An O atom (bonded to 1 In, 1 Ga and 1 Zn at 1.82 to 2.11 Å) in amorphous InGaZnO4 (cooled at 270 K/ps) (defect-free, quenched sample 6) was studied in r²SCAN (remark: such values missed their lab check; a learned potential made the glass), where its NQCC C_Q for ¹⁷O equals 5.43 MHz and its ηQ equals 0.34.

Within LAK on r2SCAN geometries, an O atom (bonded to 2 In and 2 Zn; 3.26 Å from the defect) at an O vacancy holding two H (charge 0; as two H on metals; the missing O was bonded to 2 In and 1 Zn; nearest metals In at 2.1 Å, In at 2.1 Å, Zn at 2.2 Å, In at 3.2 Å and Zn at 3.2 Å) in amorphous phase of In-Ga-Zn-O with 5:1:3 cation stoichiometry (remark: such values missed their lab check; a learned potential made the glass) is found to have a NQCC C_Q for ¹⁷O of 4.93 MHz.

Within r²SCAN, an O atom (bonded to 1 In and 3 Zn; 3.92 Å from the defect) at interstitial H (charge -1; as H on metal; nearest metals Zn at 1.7 Å, Zn at 1.7 Å, In at 2.6 Å, Zn at 2.8 Å and Zn at 3.0 Å) in amorphous In-Zn oxide (In:Zn = 1:3) (remark: such values missed their lab check; a learned potential made the glass; usually not the lowest form at this charge; includes a lasting rearrangement of the glass) is found to have a NQCC C_Q for ¹⁷O of 2.99 MHz and a ηQ of 0.68.

Within HSE06 on r2SCAN geometries, an O atom (bonded to 2 In and 2 Zn; 3.65 Å from the defect) at an O vacancy (charge +2; the missing O was bonded to 3 In and 1 Zn; nearest metals In at 2.4 Å, In at 2.5 Å, In at 2.6 Å, Zn at 2.8 Å and In at 3.5 Å) in amorphous phase of In-Ga-Zn-O with 3:1:2 cation stoichiometry (remark: such values missed their lab check; a learned potential made the glass) is found to have a NQCC C_Q for ¹⁷O of -2.41 MHz.

Within HSE06 on r2SCAN geometries, an O atom (bonded to 3 In and 1 Zn at 1.98 to 2.38 Å) in amorphous phase of In-Ga-Zn-O with 5:1:6 cation stoichiometry (non-defective cell, melt-quench realization 2) (remark: such values missed their lab check; a learned potential made the glass) is found to have a NQCC C_Q for ¹⁷O of -1.81 MHz.

Within r²SCAN, an O atom (bonded to 1 Ga and 2 Zn; 3.76 Å from the defect) at interstitial H (charge -1; as a hydroxyl; nearest metals Zn at 2.4 Å, Ga at 2.6 Å, Ga at 2.7 Å, Zn at 3.0 Å and Ga at 3.0 Å) in amorphous phase of In-Ga-Zn-O with 1:1:2 cation stoichiometry (remark: such values missed their lab check; a learned potential made the glass; metals trap two of the electrons, and in HSE06 such forms are almost never as stable as charge +1) is found to have a NQCC C_Q for ¹⁷O of 4.73 MHz and a ηQ of 0.67.

Within LAK on r2SCAN geometries, an O atom (neighbours Zn at 1.90 Å (which has 4 O), Zn at 1.96 Å (4 O), In at 2.15 Å (5 O), In at 2.51 Å (6 O); 2.7 Å from the defect) at an O vacancy holding one H (charge +1; as H on metal; the missing O was bonded to 3 In and 1 Zn; nearest metals In at 1.9 Å, In at 2.5 Å, Zn at 2.6 Å, In at 2.7 Å and In at 3.3 Å) in amorphous In-Ga-Zn oxide (In:Ga:Zn = 2:1:1) (remark: such values missed their lab check; a learned potential made the glass; includes a lasting rearrangement of the glass) is found to have a NQCC C_Q for ¹⁷O of -1.22 MHz and a ηQ of 0.48.

An O atom (bonded to 1 In and 3 Zn at 1.97 to 2.10 Å) in amorphous phase of In-Ga-Zn-O with 1:3:6 cation stoichiometry (non-defective cell, melt-quench realization 1) was studied in LAK on r2SCAN geometries (remark: such values missed their lab check; a learned potential made the glass; the sign means little, as η is near 1), where its NQCC C_Q for ¹⁷O equals -2.09 MHz.

Within LAK on r2SCAN geometries, an O atom (bonded to 1 In and 2 Ga; 2.83 Å from the defect) at interstitial H (charge +1; as a hydroxyl; nearest metals In at 2.6 Å, In at 2.6 Å, In at 2.9 Å, In at 3.2 Å and Ga at 3.4 Å) in amorphous In-Ga-O with In:Ga = 2:1 (remark: such values missed their lab check; a learned potential made the glass) is found to have a NQCC C_Q for ¹⁷O of 5.52 MHz.

An O atom (bonded to 1 Ga and 2 Zn; 3.62 Å from the defect) at an O vacancy holding one H (charge +1; as H on metal; the missing O was bonded to 2 In and 1 Ga; nearest metals Ga at 1.8 Å, In at 2.1 Å, In at 2.2 Å, Ga at 3.1 Å and Ga at 3.2 Å) in amorphous phase of In-Ga-Zn-O with 1:3:2 cation stoichiometry was studied in r²SCAN (remark: such values missed their lab check; a learned potential made the glass), where its NQCC C_Q for ¹⁷O equals 4.39 MHz and its ηQ equals 0.25.

Within r²SCAN, an O atom (bonded to 1 In and 2 Ga; 3.71 Å from the defect) at an O vacancy (charge 0; the missing O was bonded to 1 In and 3 Ga; nearest metals Ga at 1.3 Å, In at 2.2 Å, Ga at 2.4 Å, Ga at 3.0 Å and In at 3.5 Å) in amorphous In-Ga-O with In:Ga = 1:5 (remark: such values missed their lab check; a learned potential made the glass) is found to have a NQCC C_Q for ¹⁷O of 5.95 MHz and a ηQ of 0.19.

Within HSE06 on r2SCAN geometries, an O atom (bonded to 3 In and 1 Zn; 3.21 Å from the defect) at interstitial H (charge -1; as H on metal; nearest metals Zn at 1.7 Å, In at 2.3 Å, In at 2.4 Å, In at 2.5 Å and In at 3.0 Å) in amorphous phase of In-Ga-Zn-O with 4:1:1 cation stoichiometry (remark: such values missed their lab check; a learned potential made the glass; usually not the lowest form at this charge; includes a lasting rearrangement of the glass) is found to have a NQCC C_Q for ¹⁷O of 2.28 MHz.

Within HSE06 on r2SCAN geometries, an O atom (bonded to 2 In and 1 Ga; 2.73 Å from the defect) at an O vacancy (charge 0; the missing O was bonded to 2 In and 1 Ga; nearest metals Ga at 1.6 Å, In at 1.9 Å, In at 2.4 Å, Ga at 3.0 Å and Ga at 3.4 Å) in amorphous In-Ga-O with In:Ga = 1:2 (remark: such values missed their lab check; a learned potential made the glass) is found to have a NQCC C_Q for ¹⁷O of 6.71 MHz.

Within HSE06 on r2SCAN geometries, an O atom (bonded to 3 Zn; 3.45 Å from the defect) at an O vacancy (charge 0; the missing O was bonded to 4 Zn; nearest metals Zn at 1.5 Å, Zn at 1.6 Å, Zn at 2.3 Å, Zn at 2.4 Å and Zn at 3.6 Å) in amorphous Ga-Zn oxide (Ga:Zn = 1:5) (remark: such values missed their lab check; a learned potential made the glass) is found to have a NQCC C_Q for ¹⁷O of 3.46 MHz.

Within r²SCAN, an O atom (bonded to 3 Ga; 2.68 Å from the defect) at interstitial H (charge -1; as H on metal; nearest metals Ga at 1.5 Å, Ga at 2.9 Å, Ga at 2.9 Å, Ga at 3.0 Å and Ga at 3.0 Å) in amorphous Ga2O3 (remark: such values missed their lab check; a learned potential made the glass; usually not the lowest form at this charge; includes a lasting rearrangement of the glass) is found to have a NQCC C_Q for ¹⁷O of 5.68 MHz and a ηQ of 0.28.

An O atom (bonded to 2 In and 1 Ga; 2.99 Å from the defect) at an O vacancy holding one H (charge +1; as H on metal; the missing O was bonded to 2 In and 1 Ga; nearest metals In at 2.0 Å, In at 2.1 Å, Ga at 3.0 Å, In at 3.3 Å and Zn at 3.3 Å) in amorphous phase of In-Ga-Zn-O with 1:2:1 cation stoichiometry was studied in r²SCAN (remark: such values missed their lab check; a learned potential made the glass), where its NQCC C_Q for ¹⁷O equals 6.23 MHz and its ηQ equals 0.59.

An O atom (bonded to 1 In, 1 Ga and 1 Zn; 3.15 Å from the defect) at an O vacancy holding one H (charge +1; as H on metal; the missing O was bonded to 2 In and 2 Zn; nearest metals Zn at 2.0 Å, In at 2.1 Å, In at 2.4 Å, Zn at 2.6 Å and Zn at 3.1 Å) in amorphous phase of In-Ga-Zn-O with 3:1:1 cation stoichiometry was studied in HSE06 on r2SCAN geometries (remark: such values missed their lab check; a learned potential made the glass), where its NQCC C_Q for ¹⁷O equals 4.60 MHz.

An O atom (bonded to 3 In; 2.98 Å from the defect) at an O vacancy (charge 0; the missing O was bonded to 1 In and 3 Zn; nearest metals Zn at 1.5 Å, Zn at 1.7 Å, Zn at 1.7 Å, Zn at 2.7 Å and In at 3.0 Å) in amorphous In-Zn oxide (In:Zn = 1:1) was studied in LAK on r2SCAN geometries (remark: such values missed their lab check; a learned potential made the glass; it may ionize in a larger cell; includes a lasting rearrangement of the glass), where its NQCC C_Q for ¹⁷O equals 3.92 MHz.

Within LAK on r2SCAN geometries, an O atom (bonded to 3 In; 2.52 Å from the defect) at an O vacancy holding one H (charge +1; as H on metal; the missing O was bonded to 4 In; nearest metals In at 1.8 Å, In at 2.6 Å, In at 2.6 Å, In at 3.6 Å and In at 3.6 Å) in amorphous In₂O₃ (a-In₂O₃) (remark: such values missed their lab check; a learned potential made the glass; includes a lasting rearrangement of the glass) is found to have a NQCC C_Q for ¹⁷O of 3.27 MHz.

Within LAK on r2SCAN geometries, an O atom (bonded to 1 In and 2 Ga; to 2 In and 2 Ga without the defect; 2.45 Å from the defect) at an O vacancy holding two H (charge +2; as one H on metal and a hydroxyl; the missing O was bonded to 1 In and 2 Ga; nearest metals In at 2.0 Å, Ga at 2.2 Å, Ga at 2.2 Å, Ga at 3.2 Å and In at 3.3 Å) in amorphous In-Ga-O with In:Ga = 1:1 (remark: such values missed their lab check; a learned potential made the glass; the structure isn't a minimum in HSE06) is found to have a NQCC C_Q for ¹⁷O of 3.57 MHz.

An O atom (bonded to 3 In; 2.96 Å from the defect) at an O vacancy holding one H (charge -1; as H on metal; the missing O was bonded to 3 In and 1 Ga; nearest metals Ga at 1.3 Å, In at 1.7 Å, In at 2.6 Å, In at 2.6 Å and In at 3.7 Å) in amorphous In-Ga-O with In:Ga = 3:1 was studied in LAK on r2SCAN geometries (remark: such values missed their lab check; a learned potential made the glass; metals trap two of the electrons, and in HSE06 such forms are almost never as stable as charge +1), where its NQCC C_Q for ¹⁷O equals 4.40 MHz.

Within r²SCAN, an O atom (bonded to 2 In and 1 Ga; 2.93 Å from the defect) at interstitial H (charge -1; as a hydroxyl; nearest metals Zn at 2.5 Å, In at 2.7 Å, Zn at 2.7 Å, In at 3.0 Å and Ga at 3.1 Å) in amorphous In-Ga-Zn oxide (In:Ga:Zn = 2:2:1) (remark: such values missed their lab check; a learned potential made the glass; metals trap two of the electrons, and in HSE06 such forms are almost never as stable as charge +1) is found to have a NQCC C_Q for ¹⁷O of 5.07 MHz and a ηQ of 0.56.

Within LAK on r2SCAN geometries, an O atom (bonded to 4 In at 2.14 to 2.34 Å) in amorphous phase of In-Ga-Zn-O with 10:1:1 cation stoichiometry (non-defective cell, melt-quench realization 3) (remark: such values missed their lab check; a learned potential made the glass) is found to have a NQCC C_Q for ¹⁷O of 1.66 MHz.

An O atom (neighbours Zn at 1.91 Å (which has 4 O), Zn at 1.96 Å (4 O), Zn at 2.00 Å (4 O), Zn at 2.11 Å (4 O); 3.46 Å from the defect) at an O vacancy holding one H (charge +1; as H on metal; the missing O was bonded to 4 Zn; nearest metals Zn at 2.1 Å, Zn at 2.3 Å, Zn at 2.4 Å, Zn at 2.6 Å and Zn at 3.3 Å) in amorphous In-Ga-Zn oxide (In:Ga:Zn = 1:1:4) was studied in LAK on r2SCAN geometries (remark: such values missed their lab check; a learned potential made the glass; includes a lasting rearrangement of the glass), where its NQCC C_Q for ¹⁷O equals 1.81 MHz and its ηQ equals 0.22.